r²SCAN run on TaFeGe (space group Pnma), (001) surface, ending in Fe over Ge finished: mean in-plane tensile surface stress = 2.7 N/m
r²SCAN run on CaBi₄O₉ (space group P2/c, no. 13), self-trapped hole polaron (remark: no self-trapped carrier was found) finished: self-trapping energy E_ST = 0.00 eV
HSE06 on a learned potential's paths run on La₂Te₄O₁₁ (space group C2/c, no. 15), La vacancy diffusion, ion charge: 3, path: the easiest finished: migration barrier E_m = 1.80 eV
r²SCAN run on Ruddlesden-Popper SrLa2Al2O7 (space group I4/mmm), (101) surface, ending in half a plane of Sr over O finished: change in distance of the outermost Sr atoms from the slab midplane on relaxation = -0.19 Å
HSE06 run on Sr₃Ta₆Si₄O₂₆ (space group P6̄2m, no. 189), Ti_Ta center finished: (-2/-1) defect level above the top of the valence band = 4.62 eV, (-2/-1) defect level below the bottom of the conduction band = 0.09 eV
r²SCAN with HSE06 band edges run on Sr₃Ga₂P₄ (space group C2/c, no. 15), Li_Sr center, 4e site at (0, 0.1, 0.25), most favorable growth conditions for the defect finished: formation energy with the Fermi level at midgap = 0.50 eV
r²SCAN run on CaCu₃Rh₄O₁₂ (space group Im3̄, no. 204), v_Cu⁰ center, Cu-rich limit (remark: Another defect let the crystal relax to a form that is 3 meV per atom lower, so the crystal may be unstable, though in a metal so small a gain may come from the sampling of k-points) finished: formation energy E_f = 2.81 eV
r²SCAN+rVV10 with HSE06 band edges run on ordered W₀.₅Mo₀.₅S₂ (space group Cmm2, no. 35), F_S center, crystallographic site 4e, x/a = 0, y/b = 0.12, z/c = 0.33 finished: unpaired-spin count for q = +1 = 0.00, unpaired-spin count for q = 0 = 1, unpaired-spin count for q = -1 = 0.00
r²SCAN run on (001) IrGa₃ surface (space group P4₂/mnm, no. 136), terminated by half a layer of Ga over IrGa finished: E_vac − E_F = 3.97 eV
HSE06 run on PN2H (space group P212121), (100) surface, ending in H (out of NH) over N, N (out of NH) and P, from the bulk band edges finished: ionization potential (IP) = 5.46 eV
r²SCAN run on ZrIr3B4 (space group P63/m), (11-20) surface, ending in Zr2B2 over B finished: E_vac − E_F = 3.64 eV
r²SCAN with HSE06 band edges run on CsNa₈B₂₁O₃₆ (space group I4̄, no. 82), Ba_Cs center, optimal growth conditions for forming the defect finished: ΔE_f(q = +1) with the Fermi energy at the VBM = -2.65 eV, ΔE_f(q = 0) with the Fermi energy at the VBM = 2.66 eV, ΔE_f(q = -1) with the Fermi energy at the VBM = 9.02 eV